Calculated properties

Calculations on the removal of one surface atom as Au(g) on initially clean Au(111) after adsorption of 3.4 Cl atoms per nm² (0.87 nm² cell) with RPBE//r²SCAN+rVV10 (remark: not checked against measurements; an upper bound) yield an E_removal (easiest site found, any ligands from the surface) of 2.32 eV.

With RPBE//r²SCAN+rVV10, we obtain for the removal of one surface atom as GaF3(g) on initially bare amorphous InGaZnO4, after adsorbing 3.4 HF per nm² (1.16 nm² cell) (remark: not checked against measurements; a rebuilt layer, which a real surface needn't reach; an upper bound; one patch of a glass that a learned potential made) an E_removal (easiest site found, any ligands from the surface) of 4.38 eV.

Calculations on the removal of one surface atom as CBr2(g) on diamond(100)-(2×1), with one H on each dimer atom, after replacing 15.8 H per nm² by Br (1.01 nm² cell) with rev-vdW-DF2//r²SCAN+rVV10 (remark: not checked against measurements; a rebuilt layer, which a real surface needn't reach; an upper bound; its electronic state is in doubt) yield an E_removal (easiest site found, any ligands from the surface) of 5.34 eV.

Calculations on the removal of one surface atom as H2O(g) on previously adsorbate-free (110) face of rutile-structure SnO2 loaded with 2.3 HBr per square nanometer (1.29 nm² cell) with HSE06//r²SCAN+rVV10 (remark: not checked against measurements; an upper bound; sensitive to the slab's thickness) yield an E_removal (easiest site found, any ligands from the surface) of 3.42 eV.

Calculations on the removal of one surface atom as SrCl2(g) on SrO-terminated (001) face of tetragonal SrTiO3, bare to begin with, after each of 0.8 O per nm² is replaced by 2 Cl (1.21 nm² cell) with rev-vdW-DF2//r²SCAN+rVV10 (remark: not checked against measurements; an upper bound) yield an E_removal (easiest site found, any ligands from the surface) of 5.63 eV.

Calculations on the removal of one surface atom as AlCl3(g) on AlN(0001), with NH2 on three in four of the top Al atoms and NH3 on the rest, after adsorbing 4.0 HCl per nm² (1.00 nm² cell) with r²SCAN+rVV10 (remark: not checked against measurements; an upper bound; the polar slab has an unscreened field) yield an E_removal (easiest site found, any ligands from the surface) of 7.52 eV.

With r²SCAN+rVV10, we obtain for the removal of one surface atom as SiBr2(g) on pristine p(2×2)-reconstructed Si0.5Ge0.5(100) slab with tilted dimers after Br adsorption at 8.2 per nm² (1.23 nm² cell) (remark: not checked against measurements; a rebuilt layer, which a real surface needn't reach; an upper bound; one random arrangement of the alloy) an E_removal (easiest site found, any ligands from the surface) of 3.03 eV.

With rev-vdW-DF2//r²SCAN+rVV10, we obtain for the removal of one surface atom as GeF(g) on Ge(100)-(2×1), with one Cl on each dimer atom, after replacing 4.7 Cl per nm² by F (1.28 nm² cell) (remark: not checked against measurements; an upper bound) an E_removal (easiest site found, any ligands from the surface) of 3.51 eV.

With RPBE//r²SCAN+rVV10, we obtain for the removal of one surface atom as Si(g) on S-adsorbed Si(100) (θ = 10.2 S/nm², clean starting surface: p(2×2), buckled dimers) (1.18 nm² cell) (remark: not checked against measurements; a rebuilt layer, which a real surface needn't reach; an upper bound) an E_removal (easiest site found, any ligands from the surface) of 5.44 eV.

With RPBE//r²SCAN+rVV10, we obtain for the removal of one surface atom as WO2Br2(g) on initially unmodified, bare monoclinic WO3(001) in which 1.8 O per square nanometre have each given way to 2 Br (1.08 nm² cell) (remark: not checked against measurements; an upper bound) an E_removal (easiest site found, any ligands from the surface) of 0.44 eV.

Calculations on the removal of one surface atom as InI(g) on InP(110) surface carrying 5.4 adsorbed iodine atoms per nm², with no adsorbates beforehand (1.47 nm² cell) with RPBE//r²SCAN+rVV10 (remark: not checked against measurements; a rebuilt layer, which a real surface needn't reach; an upper bound) yield an E_removal (easiest site found, any ligands from the surface) of 1.27 eV.

Calculations on the removal of one surface atom as NO(g) on initially bare NbN(100), after replacing 1.3 N per nm² by O (0.78 nm² cell) with r²SCAN+rVV10 (remark: not checked against measurements; a rebuilt layer, which a real surface needn't reach; an upper bound) yield an E_removal (easiest site found, any ligands from the surface) of 7.45 eV.